r2SCAN+rVV10 predicts that a surface Sn atom (bonded to 6 O; 2.0 Å below the surface's top heavy atom; one of 12 alike) of hydroxylated rutile SnO2(110), with 4.7 terminal OH and 4.7 bridging OH per nm² has a shortest Sn-O bond distance of 2.02 angstrom and a maximum Sn–O bond length of 2.09 angstrom.
r2SCAN+rVV10 predicts that a Sn atom (bonded to 4 O, and to 2 O of the surface) of intact adsorbed Sn(OMe)4 on α-cristobalite SiO2(101) with 4.9 Q³ silanols/nm² (coverage 0.61 × 10¹⁴ cm⁻²) has a shortest Sn-O bond distance of 1.98 angstrom, a maximum Sn–O bond length of 2.00 angstrom, a minimum adsorbate–substrate bond length d(Sn–O) of 2.30 angstrom, a d_max(Sn–O_surf) of 2.41 angstrom and a Δz above the uppermost heavy atom of the adsorbate-free surface of 1.4 angstrom.